Relaxed structures from a DFT study of interstitial H near the interface of amorphous HfO2 on amorphous Al2O3

They can include metastable forms and reference structures, such as a clean host or a free molecule. Learned potentials proposed many of the starting structures, and made any amorphous part.

A periodic cell (Al52HHf40O158, net moment 1 μB), relaxed in r2SCAN:
251
Lattice="11 0 0 0 11 0 0 0 23.3476" pbc="T T T"
Al 3.337 7.156 0.032
O 0.764 4.527 0.13
Hf 0.063 6.568 0.229
Hf 1.197 9.514 0.339
Hf 4.682 2.31 0.433
O 2.403 0.18 0.492
O 9.68 3.099 0.503
O 3.773 5.437 0.54
O 7.125 7.284 0.595
Hf 8.176 1.865 0.818
Hf 4.527 10.002 0.975
O 10.058 8.231 1.141
Hf 8.074 8.959 1.121
O 1.739 7.622 1.189
O 4.435 7.778 1.368
O 8.542 10.99 1.454
O 7.489 4.991 1.559
O 0.975 1.946 1.652
Hf 5.397 5.771 1.853
O 6.288 9.787 1.853
O 4.36 1.124 1.959
O 5.056 3.73 2.004
O 10.233 5.672 2.003
Hf 0.099 3.783 2.138
O 0.807 9.922 2.318
O 3.357 9.89 2.581
Hf 2.286 0.685 2.716
O 7.146 1.848 2.661
O 1.679 4.405 3.043
Hf 2.985 7.931 3.076
Hf 10.72 8.295 3.119
O 8.436 9.015 3.176
Hf 8.466 5.277 3.294
O 4.017 6.195 3.422
Hf 7.307 10.929 3.393
O 9.579 3.502 3.511
O 6.652 6.479 3.496
Hf 5.295 2.439 3.626
O 1.259 7.173 3.711
O 3.423 1.737 4.109
O 9.468 6.942 4.18
O 1.186 0.849 4.42
O 7.14 4.043 4.352
O 8.924 0.606 4.526
Hf 2.623 5.105 4.631
O 4.519 4.052 4.787
Hf 7.533 7.952 4.76
O 3.296 8.591 4.91
O 10.796 9.139 4.934
O 6.576 9.823 5.03
Hf 8.399 2.562 5.06
O 6.446 1.705 5.303
Hf 10.687 0.074 5.449
Hf 5.752 5.582 5.547
O 1.907 3.469 5.578
O 7.769 6.098 5.803
O 5.77 7.605 5.817
Hf 2.517 1.517 6.026
O 1.33 6.014 6.033
Hf 4.68 9.307 6.049
O 4.174 0.295 6.118
H 4.391 3.405 6.124
O 10.05 5.041 6.11
Hf 10.523 7.155 6.083
O 10.307 2.094 6.201
O 8.706 8.531 6.263
O 3.825 5.898 6.423
O 1.379 10.96 6.781
O 4.301 2.887 7.001
O 8.129 3.169 6.953
Hf 0.629 4.105 7.016
Hf 5.679 1.236 7.227
O 0.921 8.199 7.297
O 6.247 4.984 7.447
O 9.877 10.623 7.389
Hf 8.422 5.101 7.483
Hf 7.897 9.823 7.5
O 7.717 0.814 7.568
Hf 2.554 6.954 7.622
O 5.854 10.141 7.748
O 1.593 2.378 7.822
O 3.702 8.701 7.824
O 9.664 6.842 7.883
Hf 9.428 1.796 8.086
O 10.093 3.812 8.443
O 1.534 5.329 8.386
Hf 0.62 9.93 8.352
O 3.885 0.833 8.686
Hf 4.95 4.144 8.739
O 5.989 2.393 8.929
O 4.154 5.966 9.334
O 8.335 9.198 9.296
O 10.967 0.803 9.367
Hf 4.267 9.945 9.41
O 8.329 5.473 9.537
Hf 2.218 1.687 9.607
O 3.199 3.553 9.645
O 2.112 10.356 9.712
Hf 9.414 7.327 9.847
O 2.211 7.328 9.935
O 10.963 8.693 9.907
O 8.847 2.197 9.997
O 5.767 8.475 10.03
Hf 2.178 5.256 10.287
O 5.83 10.955 10.446
Hf 9.572 4.061 10.518
O 0.799 3.801 10.555
O 5.629 4.023 10.785
Hf 5.596 1.893 10.875
Hf 4.516 7.186 10.918
O 10.514 6.053 10.999
Hf 7.25 9.611 11.037
O 3.61 9 11.243
Hf 10.182 0.859 11.289
O 3.711 1.557 11.258
Hf 1.5 8.903 11.345
O 8.37 7.882 11.483
O 1.277 1.459 11.58
O 8.235 0.283 11.751
O 3.197 5.951 12.017
O 6.132 6.518 12.037
O 10.16 2.716 12.109
O 8.242 4.45 12.052
Al 6.516 4.779 12.068
O 10.963 10.124 12.095
Al 0.866 3.192 12.225
Al 2.729 1.227 12.729
O 6.458 2.098 12.694
Al 10.732 6.285 12.761
O 1.103 7.462 12.82
Al 7.484 7.351 12.973
O 6.828 9.11 12.981
O 0.625 4.787 13.104
O 2.112 10.471 13.208
Al 8.11 1.338 13.32
O 2.229 2.923 13.363
O 4.236 0.654 13.645
O 9.059 6.354 13.558
Al 2.725 6.615 13.632
O 9.811 0.739 13.674
O 6.571 4.606 13.854
Al 0.325 10.676 13.866
Al 8.362 4.551 13.973
O 3.531 8.204 13.984
Al 5.613 1.558 14.193
O 8.62 2.815 14.29
Al 3.561 10.028 14.252
O 7.01 0.484 14.517
O 4.356 5.88 14.487
Al 1.508 4.095 14.678
O 6.742 7.317 14.733
Al 6.822 9.718 14.654
O 0.853 1.207 14.883
Al 10.208 2.12 14.91
Al 4.885 7.546 15.017
Al 5.373 4.626 15.127
O 1.93 5.848 15.074
O 10.816 9.637 15.205
O 10.821 3.812 15.345
O 5.165 9.508 15.285
O 5.211 2.822 15.379
O 8.217 9.184 15.605
O 8.412 5.208 15.787
O 3.047 10.804 15.773
Al 8.2 7.305 15.879
Al 2.18 1.346 16.038
O 2.393 3.204 15.987
O 9.974 7.08 16.201
O 9.635 1.212 16.318
Al 9.313 10.414 16.347
Al 10.236 5.187 16.431
Al 0.051 8.456 16.499
O 4.308 7.366 16.685
Al 2.26 6.262 16.812
O 5.845 4.9 16.876
Al 4.343 10.31 16.987
Al 5.498 2.415 17.148
O 1.622 7.929 17.149
O 5.282 0.744 17.285
Al 7.632 4.665 17.325
O 7.241 2.855 17.357
O 0.713 5.512 17.356
O 7.361 7.182 17.48
Al 8.504 1.655 17.563
O 10.339 9.695 17.628
O 8.009 10.975 17.609
O 2.477 1.555 17.746
Al 2.531 3.395 17.779
Al 5.618 7.639 17.812
O 9.572 4.38 17.925
O 3.188 5.188 17.895
O 5.535 9.358 18.026
O 2.97 10.078 18.202
O 4.402 3.176 18.407
Al 4.901 4.995 18.451
Al 2.125 8.665 18.683
Al 6.888 10.247 18.714
O 1.16 3.554 18.945
Al 0.149 5.062 19.034
O 9.133 2.06 19.131
O 7.612 5.138 19.064
Al 2.691 0.513 19.249
O 5.325 6.599 19.175
Al 10.69 10.381 19.232
Al 8.016 6.978 19.267
O 0.858 0.635 19.549
O 9.741 6.878 19.492
O 7.66 8.858 19.521
Al 8.812 3.849 19.579
O 0.683 8.995 19.664
O 1.126 6.262 19.969
O 3.066 7.933 19.95
O 6.707 0.444 20.087
Al 0.998 2.309 20.187
O 2.753 2.003 20.281
O 5.358 4.447 20.262
Al 3.981 3.223 20.384
Al 0.012 7.566 20.45
O 9.447 10.786 20.388
Al 8.271 1.293 20.534
O 10.256 4.25 20.536
O 3.786 10.656 20.546
Al 2.7 6.325 20.784
O 7.834 3.057 20.857
Al 5.732 6.099 20.979
O 7.285 6.976 21.01
O 2.99 4.547 21.117
Al 7.264 8.716 21.237
Al 3.993 8.9 21.151
Al 5.295 0.321 21.259
O 5.07 2.257 21.421
O 5.678 9.385 21.539
Al 6.387 3.499 21.653
O 4.34 6.975 21.72
O 0.471 2.43 21.891
Al 9.534 10.643 22.141
O 0.085 8.103 22.156
O 8.486 1.039 22.306
Al 10.376 3.89 22.342
O 6.386 5.109 22.413
O 1.965 6.369 22.437
O 8.4 9.318 22.448
O 9.452 5.562 22.711
O 3.155 8.966 22.803
Al 2.515 4.575 22.894
O 0.077 10.967 22.875
O 5.193 0.409 23.038
O 2.818 2.812 23.214
Al 1.333 1.562 23.257
O 6.622 2.741 23.311
Al 7.781 5.77 23.298

A periodic cell (Al52HHf40O158, net moment 1 μB), relaxed in r2SCAN:
251
Lattice="11 0 0 0 11 0 0 0 23.3476" pbc="T T T"
O 0.744 4.514 0.125
Hf 0.035 6.557 0.194
Hf 4.692 2.304 0.426
Hf 1.3 9.443 0.392
O 9.676 3.064 0.503
O 3.755 5.452 0.495
O 2.48 0.168 0.638
O 7.111 7.252 0.622
Hf 8.175 1.831 0.824
Hf 4.398 9.997 1.015
O 1.726 7.488 1.133
Hf 8.032 8.947 1.096
O 10.065 8.243 1.155
O 4.395 7.855 1.298
O 8.598 10.983 1.515
O 7.474 4.964 1.578
O 0.973 1.914 1.694
O 6.295 9.847 1.786
O 5.07 3.8 1.935
Hf 5.301 5.849 1.854
O 10.167 5.637 2.017
O 4.425 1.268 2.058
Hf 0.026 3.737 2.099
O 1.048 9.691 2.465
O 7.087 1.796 2.662
Hf 2.412 0.759 2.814
Hf 2.818 8.158 2.943
O 3.624 10.075 2.916
O 1.629 4.355 2.98
Hf 10.66 8.239 3.136
O 3.826 6.359 3.246
O 8.397 9.007 3.171
Hf 8.424 5.255 3.293
Hf 7.333 10.886 3.35
O 9.508 3.458 3.505
O 6.582 6.442 3.505
Hf 5.262 2.695 3.653
O 1.182 7.07 3.653
O 3.46 1.913 4.176
O 9.38 6.944 4.186
O 7.058 3.996 4.373
Hf 2.456 5.327 4.415
O 8.918 0.53 4.506
O 1.242 0.89 4.462
O 4.46 4.335 4.55
Hf 7.407 7.935 4.729
O 6.314 9.739 4.737
Hf 8.355 2.489 5.031
O 3.113 8.449 4.971
O 10.745 9.124 4.952
O 6.393 1.585 5.165
Hf 10.738 0.082 5.468
O 1.943 3.641 5.578
Hf 5.76 5.52 5.598
O 7.735 6.086 5.796
O 5.641 7.531 5.812
Hf 4.551 9.283 5.938
O 1.268 6.142 6.041
O 4.102 0.279 6.083
Hf 2.575 1.673 6.083
O 10.018 5.092 6.118
Hf 10.42 7.199 6.087
O 10.257 2.083 6.161
O 8.532 8.609 6.224
H 3.476 4.787 6.641
O 3.765 5.72 6.584
O 1.37 0.032 6.831
O 8.083 3.172 6.9
O 4.337 2.879 7.034
Hf 0.611 4.155 6.983
Hf 5.594 1.252 7.179
O 0.783 8.271 7.336
O 9.845 10.655 7.393
O 7.67 0.83 7.509
O 6.264 5.005 7.521
Hf 8.399 5.103 7.505
Hf 7.863 9.845 7.579
Hf 2.371 7.082 7.673
O 5.825 10.102 7.663
O 1.581 2.446 7.816
O 3.661 8.685 7.799
O 9.547 6.915 7.878
Hf 9.375 1.816 8.061
O 1.558 5.299 8.346
O 10.05 3.821 8.415
Hf 0.579 10.017 8.389
O 3.855 0.78 8.657
Hf 4.952 4.043 8.727
O 6.005 2.324 8.955
O 10.969 0.849 9.364
O 4.186 5.898 9.418
O 8.368 9.256 9.364
Hf 4.271 9.901 9.383
Hf 2.23 1.685 9.595
O 8.345 5.473 9.561
O 3.194 3.528 9.668
O 2.107 10.349 9.74
O 2.085 7.309 9.788
Hf 9.409 7.342 9.874
O 10.938 8.728 9.933
O 8.846 2.195 9.994
O 5.814 8.446 10.01
Hf 2.206 5.263 10.258
O 5.826 10.912 10.428
O 0.797 3.828 10.546
Hf 9.589 4.062 10.517
O 5.652 3.961 10.818
Hf 5.638 1.853 10.904
Hf 4.633 7.121 10.93
O 10.51 6.065 11.008
Hf 7.251 9.611 11.074
O 3.738 1.525 11.235
O 3.608 8.895 11.17
Hf 10.186 0.866 11.295
Hf 1.495 8.898 11.326
O 8.38 7.884 11.51
O 1.301 1.467 11.559
O 8.23 0.293 11.766
O 3.178 6.008 11.982
O 10.187 2.711 12.107
O 8.281 4.422 12.072
Al 6.553 4.713 12.09
O 6.197 6.465 12.056
O 10.987 10.136 12.097
Al 0.893 3.197 12.208
Al 2.754 1.218 12.709
O 6.485 2.09 12.728
Al 10.747 6.278 12.766
O 1.104 7.47 12.821
Al 7.517 7.329 13.001
O 6.827 9.087 13.005
O 0.652 4.786 13.097
O 2.14 10.462 13.191
Al 8.125 1.327 13.349
O 2.255 2.916 13.349
O 4.268 0.637 13.624
O 9.081 6.34 13.571
Al 2.727 6.628 13.618
O 9.829 0.729 13.675
O 6.601 4.579 13.876
Al 0.349 10.668 13.866
Al 8.392 4.532 13.994
O 3.556 8.2 13.977
Al 5.63 1.539 14.213
Al 3.584 10.021 14.246
O 8.643 2.797 14.31
O 7.027 0.464 14.54
O 4.38 5.864 14.461
Al 1.532 4.09 14.668
O 6.763 7.295 14.748
Al 6.838 9.7 14.678
O 0.877 1.196 14.875
Al 10.234 2.105 14.916
Al 4.902 7.526 15.014
Al 5.387 4.609 15.132
O 1.956 5.842 15.062
O 10.837 9.625 15.202
O 10.841 3.802 15.329
O 5.181 9.491 15.297
O 5.22 2.802 15.392
O 8.241 9.164 15.614
O 8.436 5.19 15.797
O 3.08 10.808 15.76
Al 8.221 7.286 15.894
Al 2.204 1.34 16.03
O 2.41 3.196 15.978
O 9.996 7.061 16.202
O 9.663 1.196 16.326
Al 10.256 5.166 16.429
Al 9.335 10.399 16.357
Al 0.069 8.439 16.492
O 4.324 7.338 16.678
Al 2.285 6.243 16.805
O 5.868 4.88 16.876
Al 4.363 10.293 16.986
O 1.639 7.907 17.129
Al 5.52 2.391 17.157
O 5.314 0.719 17.298
Al 7.654 4.639 17.331
O 0.741 5.475 17.336
O 7.264 2.831 17.363
O 7.378 7.16 17.486
Al 8.531 1.637 17.575
O 10.365 9.677 17.631
O 8.031 10.958 17.613
O 2.504 1.542 17.735
Al 2.548 3.38 17.775
Al 5.633 7.618 17.81
O 9.598 4.346 17.922
O 3.212 5.167 17.89
O 5.553 9.336 18.029
O 2.975 10.061 18.174
O 4.421 3.154 18.404
Al 4.924 4.971 18.449
Al 2.143 8.643 18.661
Al 6.903 10.236 18.718
O 1.18 3.524 18.944
Al 0.171 5.03 19.016
O 9.155 2.03 19.146
O 7.639 5.108 19.07
Al 2.714 0.496 19.235
O 5.355 6.571 19.167
Al 10.723 10.357 19.238
Al 8.031 6.959 19.268
O 0.885 0.617 19.541
O 9.758 6.846 19.461
O 7.7 8.85 19.512
Al 8.84 3.821 19.588
O 0.714 8.968 19.661
O 1.152 6.247 19.911
O 3.11 7.896 19.89
O 6.747 0.421 20.109
Al 1.025 2.286 20.201
O 2.776 1.978 20.28
O 5.385 4.423 20.252
Al 4.006 3.195 20.374
Al 0.026 7.531 20.421
O 9.506 10.762 20.424
O 10.287 4.236 20.532
O 3.818 10.638 20.501
Al 8.315 1.255 20.563
Al 2.72 6.296 20.738
O 7.887 3.029 20.89
Al 5.75 6.08 20.974
O 7.295 6.973 21.005
O 3.008 4.517 21.096
Al 4.014 8.878 21.099
Al 7.289 8.717 21.224
Al 5.304 0.294 21.268
O 5.101 2.233 21.403
O 5.696 9.374 21.507
Al 6.412 3.475 21.639
O 4.347 6.956 21.692
O 0.484 2.401 21.905
O 0.019 8.048 22.125
Al 9.625 10.606 22.177
O 8.54 0.992 22.341
Al 10.375 3.861 22.331
O 6.396 5.083 22.4
O 1.943 6.337 22.368
O 8.414 9.317 22.458
O 9.421 5.506 22.716
O 3.099 8.948 22.684
Al 2.5 4.56 22.869
O 0.17 10.959 22.938
O 5.109 0.39 23.045
O 2.817 2.796 23.223
Al 1.338 1.513 23.304
O 6.635 2.704 23.3
Al 7.764 5.723 23.326
Al 3.305 7.151 23.321

A periodic cell (Al52HHf40O158, charge -1), relaxed in r2SCAN:
251
Lattice="11 0 0 0 11 0 0 0 23.3476" pbc="T T T"
Al 7.766 5.711 0.007
Al 3.297 7.147 0.038
O 0.744 4.503 0.159
Hf 0.032 6.536 0.286
Hf 1.173 9.485 0.326
Hf 4.68 2.259 0.43
O 2.396 0.152 0.513
O 9.654 3.066 0.517
O 3.743 5.438 0.528
O 7.098 7.246 0.606
Hf 8.148 1.827 0.809
Hf 4.478 9.974 0.996
Hf 8.026 8.933 1.087
O 1.718 7.597 1.19
O 9.997 8.189 1.168
O 4.406 7.812 1.341
O 8.581 10.966 1.453
O 7.458 4.953 1.598
O 0.965 1.935 1.657
O 6.285 9.818 1.792
O 5.03 3.719 1.931
Hf 5.338 5.795 1.867
O 4.371 1.098 1.993
O 10.161 5.598 2.018
Hf 0.035 3.745 2.177
O 0.802 9.897 2.308
O 6.993 1.727 2.564
Hf 2.28 0.691 2.736
O 3.362 9.891 2.664
O 1.619 4.415 3.043
Hf 2.838 7.959 3.119
Hf 10.569 8.426 3.164
O 8.396 9.045 3.174
O 3.838 6.241 3.301
Hf 8.418 5.267 3.364
Hf 7.324 10.884 3.388
O 6.574 6.449 3.458
Hf 5.244 2.58 3.63
O 9.519 3.465 3.57
O 1.065 7.263 3.755
O 3.409 1.797 4.098
O 9.404 6.989 4.168
O 7.046 3.921 4.297
O 1.155 0.814 4.382
O 8.912 0.55 4.477
O 4.496 4.191 4.562
Hf 2.639 5.033 4.603
O 6.262 9.697 4.666
Hf 7.425 7.901 4.75
O 3.21 8.428 5.009
O 10.705 9.168 5.034
O 6.403 1.498 5.089
Hf 8.341 2.498 5.09
Hf 10.698 0.123 5.505
O 1.801 3.459 5.539
O 7.818 5.944 5.629
Hf 5.838 5.396 5.673
O 5.728 7.483 5.858
Hf 4.658 9.23 6.027
O 4.103 0.184 6.067
Hf 2.558 1.576 6.06
O 10.191 5.168 6.146
O 1.522 6.07 6.055
Hf 10.72 7.184 6.052
O 10.242 2.072 6.173
O 8.425 8.675 6.241
H 5.785 3.701 6.559
O 3.931 5.535 6.711
O 1.374 10.996 6.805
O 8.161 3.297 6.895
O 4.035 2.623 6.96
Hf 5.56 1.274 7.135
Hf 0.686 4.142 7.072
O 1.022 8.204 7.343
O 7.72 0.909 7.423
O 9.887 10.641 7.443
Hf 8.497 5.216 7.514
Hf 7.911 9.905 7.622
O 6.467 5.426 7.738
Hf 2.667 6.931 7.724
O 5.871 10.172 7.672
O 9.65 7.03 7.817
O 1.509 2.397 7.863
O 3.773 8.67 7.88
Hf 9.418 1.843 8.093
Hf 4.871 4.197 8.257
O 10.105 3.84 8.436
O 1.494 5.381 8.45
Hf 0.656 9.945 8.376
O 3.929 0.822 8.765
O 5.951 2.511 8.763
O 4.128 5.953 9.285
O 10.97 0.811 9.387
O 8.419 9.284 9.402
Hf 4.33 9.957 9.444
Hf 2.241 1.728 9.631
O 3.295 3.543 9.578
O 8.484 5.54 9.575
O 2.145 10.354 9.739
Hf 9.466 7.368 9.87
O 0.039 8.691 9.927
O 8.841 2.238 9.991
O 2.273 7.319 9.967
O 5.83 8.49 10.03
Hf 2.284 5.212 10.299
O 5.904 0.02 10.417
Hf 9.624 4.085 10.531
O 0.89 3.757 10.561
Hf 5.534 2.046 10.716
O 5.635 4.062 10.825
Hf 4.587 7.152 10.868
O 10.577 6.064 11.02
Hf 7.265 9.653 11.079
Hf 10.219 0.84 11.292
O 3.705 1.589 11.277
O 3.681 8.978 11.252
Hf 1.563 8.895 11.353
O 8.425 7.909 11.514
O 1.293 1.436 11.608
O 8.294 0.282 11.766
O 3.255 5.955 12.018
O 6.181 6.53 12.045
O 10.189 2.71 12.106
O 8.291 4.472 12.061
Al 6.553 4.781 12.067
O 10.995 10.11 12.109
Al 0.894 3.173 12.239
O 6.466 2.073 12.599
Al 2.752 1.213 12.737
Al 10.776 6.287 12.773
O 1.153 7.456 12.847
Al 7.522 7.361 12.979
O 6.85 9.115 13.013
O 0.653 4.774 13.112
O 2.136 10.452 13.223
Al 8.12 1.357 13.283
O 2.251 2.91 13.385
O 4.25 0.639 13.649
O 9.101 6.359 13.585
Al 2.76 6.614 13.628
O 9.824 0.734 13.692
O 6.604 4.592 13.858
Al 0.34 10.666 13.867
Al 8.394 4.556 13.971
O 3.561 8.2 14.004
Al 5.632 1.579 14.103
O 8.639 2.817 14.281
Al 3.588 10.021 14.262
O 7.019 0.512 14.501
O 4.382 5.866 14.484
Al 1.527 4.091 14.683
O 6.764 7.293 14.742
Al 6.836 9.753 14.666
O 0.869 1.196 14.889
Al 10.22 2.11 14.906
Al 4.915 7.531 15.016
Al 5.394 4.605 15.115
O 1.96 5.841 15.078
O 10.827 9.632 15.215
O 5.19 9.507 15.31
O 5.23 2.794 15.361
O 10.838 3.804 15.354
O 8.224 9.187 15.613
O 8.432 5.194 15.8
O 3.072 10.806 15.782
Al 8.209 7.303 15.881
Al 2.195 1.342 16.037
O 2.409 3.198 15.995
O 9.978 7.076 16.223
O 9.657 1.212 16.328
Al 9.334 10.413 16.343
Al 10.248 5.178 16.438
Al 0.058 8.448 16.505
O 4.304 7.34 16.678
Al 2.286 6.258 16.813
O 5.847 4.881 16.871
Al 4.344 10.3 17
Al 5.508 2.388 17.134
O 1.624 7.918 17.157
Al 7.63 4.654 17.321
O 5.306 0.717 17.358
O 7.25 2.843 17.352
O 0.73 5.503 17.356
O 7.356 7.169 17.479
Al 8.516 1.65 17.561
O 10.348 9.688 17.636
O 8.015 10.973 17.602
O 2.478 1.544 17.748
Al 2.537 3.385 17.783
Al 5.61 7.617 17.81
O 9.594 4.376 17.944
O 3.191 5.174 17.91
O 5.515 9.331 18.035
O 2.953 10.065 18.203
O 4.41 3.157 18.399
Al 4.905 4.972 18.449
Al 2.109 8.654 18.693
Al 6.86 10.261 18.686
O 1.163 3.539 18.949
Al 0.154 5.043 19.03
O 9.134 2.049 19.134
O 7.612 5.123 19.059
Al 2.679 0.502 19.248
O 5.319 6.577 19.171
Al 10.683 10.366 19.242
Al 8.005 6.976 19.26
O 9.724 6.882 19.514
O 7.656 8.871 19.494
O 0.847 0.626 19.552
Al 8.815 3.84 19.585
O 0.673 8.981 19.691
O 3.054 7.91 19.946
O 1.111 6.249 19.973
O 6.698 0.43 20.087
Al 0.988 2.3 20.197
O 2.742 1.99 20.283
O 5.345 4.433 20.268
Al 3.97 3.207 20.387
O 9.441 10.777 20.396
Al 8.258 1.279 20.528
Al -0.001 7.548 20.478
O 3.763 10.639 20.543
O 10.258 4.23 20.55
O 7.824 3.041 20.85
Al 2.685 6.304 20.792
Al 5.723 6.09 20.983
O 7.26 6.984 20.982
O 2.974 4.525 21.127
Al 3.973 8.88 21.146
Al 7.247 8.72 21.2
Al 5.275 0.298 21.251
O 5.061 2.233 21.41
O 5.658 9.369 21.512
Al 6.375 3.485 21.643
O 4.319 6.959 21.72
O 0.466 2.413 21.905
Al 9.52 10.629 22.147
O 0.06 8.085 22.19
O 8.46 1.016 22.303
Al 10.366 3.872 22.363
O 6.398 5.096 22.401
O 1.929 6.347 22.437
O 8.372 9.306 22.437
O 9.432 5.535 22.731
O 3.107 8.952 22.783
Al 2.494 4.557 22.906
O 0.066 10.951 22.875
O 5.15 0.365 23.028
O 2.817 2.788 23.222
Al 1.333 1.547 23.272
O 6.605 2.715 23.287
